Calculated properties

| Crystal | Symmetry | Case | Theory | Result |
|---|---|---|---|---|
| BaCaAg2As2 | P-3m1 | +0.75% uniaxial strain along [11-20] | evGW0@r2SCAN | calculated band gap 0.30 eV |
| monoclinic MoReS4 | P21/m, monoclinic | at 2 GPa | r2SCAN+D3(BJ) | density of states within about 0.4 eV of the Fermi level 0.269 states/eV per atom |